Mg$_{3}$SrBa$_{4}$Si$_{4}$ (Pm) | LAK (remark: doubtful: it includes the strain energy of another functional's geometry) | formation energy from the elements: -0.3 eV/atom
Heusler Co2MnGa (Fm-3m), Zn substituting for Mn, 1 in 8 | DFT-r2SCAN | a: 5.698 Å | ⟨d⟩ from the doped site to its 8 NNs: 2.443 Å | atomic volume change ΔΩ/Ω$_{0}$: 0.982 %
Ni$_{5}$O$_{8}$ (C2/m), (1 0 0) surface plane, d$_{slab}$ = 13.5 Å | r2SCAN+rVV10 (remark: not the ground state) | conduction band minimum below the vacuum level: 5.0 eV
PdPtMo, (110)-oriented film, thickness: approx. 11 Å, indexing: ordered cell, substitution: Ni for outermost Pd | HSEsol | mean density of states in a window of roughly ±0.2 eV centred on E$_{F}$: 0.595 states/eV per atom
Cs$_{2}$TeCl$_{4}$Br$_{2}$ (I4/mmm) | DFT-HSE06 | calculated maximum bandgap in the neighbourhood of the Fermi energy: 3.084 eV | calculated energy gap between occupied and unoccupied states: 3.084 eV
BaZn2Bi2 (I4/mmm) | BLYP | calculated band gap: 0.0 eV
β-cristobalite SiO2 (I-42d), Pd substituting for Si, 1 in 16 | DFT-HSE06 | substitution energy: 11.7 eV
Li2Cu2TiS4 (I-42m) | DFT-r2SCAN | formation energy from the elements: -1.2 eV/atom
monoclinic Bi$_{2}$Rh | DFT-PBEsol | formation energy from the elements: -0.2 eV/atom
AlInMg$_{6}$ (P4/mmm), neutral V$_{\mathrm{Mg}}$ center (next to 4 Al and 8 Mg), 32 atoms per supercell, pure elements as reference | PET-OMAD-S (machine-learned potential) | E$_{form}$: 0.7 eV
Pd$_{2}$PtCo$_{3}$ (C2/m), (1 0 0) surface plane, d$_{slab}$ = 21.9 Å | DFT-r2SCAN | mean distance to the closest neighbouring atom: 2.532 Å | film thickness measured between the outermost atomic centers: 20.07 Å | minimum distance between any two atoms: 2.443 Å
L12 Ni3Ge (Pm-3m), Re substituting for Ni, 1 in 24 | rev-vdW-DF2 (remark: doubtful: it includes the strain energy of another functional's geometry) | substitution energy: 1.7 eV